First-principles data

tetragonal Sr5MgIn4(110) surface (P4/mmm), 5.7 Å thick; DFT-r2SCAN; specific surface energy: 0.57 J/m²
triclinic CuInTeS (P1); DFT-r2SCAN; V/N: 25.5 A^3/atom
PtTe2, sheet; HISS; calculated largest gap near EF: 1.281 eV; calculated energy separation between the highest filled and lowest empty states: 1.281 eV
monoclinic Hf2CuGe(110) surface (P21/m), 9.0 Å thick; DFT-HSE06; WF: 4.83 eV
orthorhombic Sr4AlGa5 (Amm2); DFT-HSE06; V/N: 28.7 A^3/atom
Zr3MnAl3Si2 (P-62m), neutral Zr vacancy, 27-atom cell; HISS; average DOS within approximately ±0.4 eV of the Fermi level: 0.364 states/eV per atom; degree of spin polarisation around EF: -5.65 %; total spin moment ms of the cell: 7.362 Bohr magnetons; maximum site-projected spin moment: 3.773 Bohr magnetons
Ca2Y4Au4ZnAgIn6 (Imm2); N12; average DOS within approximately ±0.4 eV of the Fermi level: 0.397 states/eV per atom; mixing enthalpy with respect to Imm2 CaY2Au2AgIn3 and Imm2 CaY2Au2ZnIn3: -3.283 meV/atom
KAgCO3 (Ibca), Ga substituting for C, 1 in 4; DFT-PBEsol; substitution energy: 2.54 eV